First-principles data

Task: estimate the r²SCAN+SOC result for the neutral He interstitial (Heᵢ) in Ta₄NbMo₃ [#47] (32 atoms/cell).
Answer: density of states within about 0.4 eV of the Fermi energy 0.816 states/eV per atom

Task: estimate the r2SCAN result for Hg incorporated on the Ga sublattice (Hg_Ga) in Ti₆Ga₂N [#123] (1-in-8 replacement).
Answer: a-axis length 4.090 angstrom, unit-cell parameter c 8.010 angstrom, average distance from the dopant site to its 12 nearest neighbors 2.943 angstrom and change in average atomic volume 0.695 %